When the neutral point defect V_Ba (6-fold site) in Ba3SrTa2O9 (space group P63/m) (cell size N_atoms = 30) is calculated with BLYP (remark: doubtful: the moment doesn't fit the electron count, so bands are partly filled on this k-mesh), the total magnetic moment per cell is 1.676 Bohr magnetons and the max. atomic spin moment ms is 0.295 Bohr magnetons.

When VPtS2Se2 (space group C2/m) is calculated with r²SCAN, the electronic DOS in a window of about ±0.4 eV centered on the Fermi energy is 0.345 states/eV per atom, the spin polarization around the Fermi energy is 58.28 % and the max. atomic spin moment ms is 1.272 Bohr magnetons.

We ran GGA-PBEsol on Zr6NiSi5 (space group P-1) (distant pair) (remark: doubtful) and found that its E_int of the pair (< 0 for attraction) is 0.111 eV.

When a CsO(110) slab (space group Cmce) (13.3 Å thick layer) is calculated with r²SCAN, the γ_surf is 0.25 J m-2.

We ran HSEsol+SOC on a SrAuBi(11-20) slab (space group P63mc) (7.2 Å thick layer) (remark: doubtful: the k-points may have missed a band edge, or a crossing of bands) and found that its E_vac − E_VBM is 3.92 eV.

When a (0001)-oriented film of Ga2PAs (≈13 Å thick, Ga → Al substitution at the outermost Ga sites) is calculated with HSE (remark: doubtful: this k-mesh is coarse for a metal), the work function φ is 3.95 eV.

When the neutral point defect Ta_i in La2TaNbO8 (space group C2) (vs. pure elements, 24 atoms/cell) is calculated with HSE, the formation energy is 4.32 eV.

We ran r2SCAN+D3(BJ) on Sb2AsSe2 (space group C2/m) and found that its density is 5.988 g cm⁻³, its average nearest-neighbor distance is 2.569 Å, its cell length a is 11.12 Å, its cell parameter along the b axis is 4.031 Å, its cell parameter along the c axis is 12.93 Å and its lattice parameter β (conventional cell) is 114.2 deg.

We ran r²SCAN on TiW4CN4 (space group Amm2) and found that its cell length a is 2.833 Å, its cell parameter along the b axis is 2.880 Å and its cell parameter along the c axis is 24.88 Å.

When an Y6GaTe5(010) slab (space group C2/m) (19.2 Å thick layer) is calculated with LDA, the work function φ is 3.32 eV.

When a half-Heusler ZrNiBi(110) slab (6.6 Å thick layer) is calculated with r²SCAN, the electronic DOS in a window of about ±0.2 eV centered on the Fermi energy is 0.672 states/eV per atom.

We ran GGA-PBEsol on an In2Al2N3P(11-20) slab (space group P3m1) (8.5 Å thick layer) and found that its electron affinity χ is 4.28 eV.

When the point defect Cd_Mn in Heusler MnCo2Ge (Cd doping level: 25%) is calculated with mBEEF, the electronic DOS in a window of about ±0.4 eV centered on the Fermi energy is 0.492 states/eV per atom, the spin polarization around the Fermi energy is 18.02 %, the total magnetic moment per cell is 15.92 Bohr magnetons and the max. atomic spin moment ms is 3.241 Bohr magnetons.

When the (010) surface of YbTaO4 (space group P2/c) (16.0 Å film) is calculated with HSE (remark: 4f levels left out), the electron affinity χ is 3.13 eV.

When a Sr2NiGe(11-20) slab (space group R3m) (4.2 Å thick layer) is calculated with r²SCAN, the electronic DOS in a window of about ±0.2 eV centered on the Fermi energy is 1.169 states/eV per atom.

When the point defect Pb_Ru in B2 RuSi (Pb doping level: 25%) is calculated with r²SCAN, the electronic DOS in a window of about ±0.4 eV centered on the Fermi energy is 0.379 states/eV per atom.